Simulation summary

With RPBE//r2SCAN+rVV10, we obtain for the reaction F(g) → F(surface) on initially bare Ge(100), with buckled dimers (p(2×2)), after adsorbing 9.4 F per nm² (1.28 nm² cell) (remark: r2SCAN+rVV10 missed its lab check on metals; a rebuilt layer, which a real surface needn't reach) an average ΔE of reaction over the coverage range from zero to the present coverage of -4.11 eV.

Calculations on the reaction OH(surface) + HF(g) → F(surface) + H2O(g) on rearranged variant of OH/a-InGaZnO4 after 0.9 F-for-OH substitutions per nm² (periodic surface cell, 1.16 nm² in area) with rev-vdW-DF2//r2SCAN+rVV10 (remark: not checked against measurements; one patch of a glass that a learned potential made) yield an average ΔE of reaction over the coverage range from zero to the present coverage of -0.35 eV.

Calculations on the reaction Cl(g) → Cl(surface) on initially bare β-Si3N4(10-10) surface at an adsorbed Cl coverage of 1.5 nm⁻² (periodic surface cell, 1.32 nm² in area) with r2SCAN+rVV10 (remark: not checked against measurements; a rebuilt layer, which a real surface needn't reach) yield an average ΔE of reaction over the coverage range from zero to the present coverage of -4.68 eV.

Calculations on the reaction N(g) → N(surface) on N-covered Cu(100) at a coverage of 3.9 N atoms/nm², starting from the clean surface (periodic surface cell, 1.01 nm² in area) with rev-vdW-DF2//r2SCAN+rVV10 (remark: r2SCAN+rVV10 missed its lab check) yield an average ΔE of reaction over the coverage range from zero to the present coverage of -4.82 eV.

With RPBE//r2SCAN+rVV10, we obtain for the reaction HI(g) → I(surface) + 1/2 H2(g) on I-covered Pt(111) at a coverage of 3.7 I atoms/nm², starting from the clean surface (periodic surface cell, 0.80 nm² in area) (remark: r2SCAN+rVV10 missed its lab check; r2SCAN+rVV10's magnetism here may be an artefact) an average ΔE of reaction over the coverage range from zero to the present coverage of -1.01 eV.

With RPBE//r2SCAN+rVV10, we obtain for the reaction HF(g) → HF(surface, split or whole) on HF-adsorbed anatase TiO2(101) (2.6 HF/nm², initially bare) (periodic surface cell, 1.16 nm² in area) (remark: not checked against measurements) an average ΔE of reaction over the coverage range from zero to the present coverage of -0.74 eV and a mean energy change of the reaction on going from 1.7 nm⁻² to this coverage of -0.76 eV.

Calculations on the reaction O(surface) + H2S(g) → S(surface) + H2O(g) on amorphous HfO2 with 2.5 S-for-O substitutions per nm² on its originally clean surface (periodic surface cell, 1.20 nm² in area) with r2SCAN+rVV10 (remark: not checked against measurements; a rebuilt layer, which a real surface needn't reach; one patch of a glass that a learned potential made) yield an average ΔE of reaction over the coverage range from zero to the present coverage of -0.16 eV and a mean energy change of the reaction on going from 0.8 nm⁻² to this coverage of -0.02 eV.

With rev-vdW-DF2//r2SCAN+rVV10, we obtain for the reaction H(surface) + 1/2 F2(g) → F(surface) + 1/2 H2(g) on 4H-SiC(0001), with one H on each top Si atom, after replacing 9.2 H per nm² by F (periodic surface cell, 0.98 nm² in area) (remark: r2SCAN+rVV10 missed its lab check on metals; a rebuilt layer, which a real surface needn't reach; on the hexagonally stacked one of this polytype's two terraces) an average ΔE of reaction over the coverage range from zero to the present coverage of -3.98 eV.

With r2SCAN+rVV10, we obtain for the reaction F(g) → F(surface) on initially bare Si0.5Ge0.5(100), with buckled dimers (p(2×2)), after adsorbing 4.9 F per nm² (periodic surface cell, 1.23 nm² in area) (remark: this method missed its lab check on metals; a rebuilt layer, which a real surface needn't reach; one random arrangement of the alloy) an average ΔE of reaction over the coverage range from zero to the present coverage of -5.35 eV.

With RPBE//r2SCAN+rVV10, we obtain for the reaction HF(g) → HF(surface, split or whole) on wurtzite ZnO(0001) hydroxylated with 5.6 bridging OH per nm², after adsorption of 3.7 HF per nm² (periodic surface cell, 1.08 nm² in area) (remark: not checked against measurements; a rebuilt layer, which a real surface needn't reach; the polar slab has an unscreened field) an average ΔE of reaction over the coverage range from zero to the present coverage of -1.21 eV and a mean energy change of the reaction on going from 1.9 nm⁻² to this coverage of -1.10 eV.

With r2SCAN+rVV10, we obtain for the reaction Cl(g) → Cl(surface) on Cl-covered Mo(100) at a coverage of 10.1 Cl atoms/nm², starting from the clean surface (periodic surface cell, 0.79 nm² in area) (remark: this method missed its lab check; r2SCAN+rVV10's magnetism here may be an artefact) an average ΔE of reaction over the coverage range from zero to the present coverage of -4.36 eV.

With HSE06//r2SCAN+rVV10, we obtain for the reaction NH2(surface) + 1/2 F2(g) → F(surface) + 1/2 N2(g) + H2(g) on AlN(10-10), with one NH2 on each top Al and one H on each top N, after replacing 4.3 NH2 per nm² by F (0.93 nm² cell) (remark: not checked against measurements) an average ΔE of reaction over the coverage range from zero to the present coverage of -3.18 eV.

With HSE06//r2SCAN+rVV10, we obtain for the reaction H(surface) + HF(g) → F(surface) + H2(g) on silicon (110), monolayer hydrogen-terminated (one H per top Si atom), after 2.4 H per nm² are replaced by fluorine (periodic surface cell, 1.25 nm² in area) (remark: r2SCAN+rVV10 missed its lab check on metals) an average ΔE of reaction over the coverage range from zero to the present coverage of -0.82 eV and a mean energy change of the reaction on going from 0.8 nm⁻² to this coverage of -0.81 eV.

Calculations on the reaction HCl(g) → Cl(surface) + 1/2 H2(g) on TiN(111), with a full layer of O in the places of the next N, after adsorbing 6.5 Cl per nm² (periodic surface cell, 0.93 nm² in area) with RPBE//r2SCAN+rVV10 (remark: not checked against measurements; a rebuilt layer, which a real surface needn't reach) yield an average ΔE of reaction over the coverage range from zero to the present coverage of -0.48 eV.

Calculations on the reaction HI(g) → I(surface) + 1/2 H2(g) on I-covered Al(111) at a coverage of 1.2 I atoms/nm², starting from the clean surface (periodic surface cell, 0.83 nm² in area) with RPBE//r2SCAN+rVV10 (remark: r2SCAN+rVV10 missed its lab check) yield an average ΔE of reaction over the coverage range from zero to the present coverage of -1.00 eV.

With r2SCAN+rVV10, we obtain for the reaction OH(surface) + HCl(g) → Cl(surface) + H2O(g) on geminally hydroxylated α-quartz SiO2(0001) (9.7 silanols per nm²) after 9.7 OH per nm² have been replaced with Cl (periodic surface cell, 1.44 nm² in area) (remark: not checked against measurements; a rebuilt layer, which a real surface needn't reach) an average ΔE of reaction over the coverage range from zero to the present coverage of 0.56 eV and a mean energy change of the reaction on going from 6.3 nm⁻² to this coverage of 0.71 eV.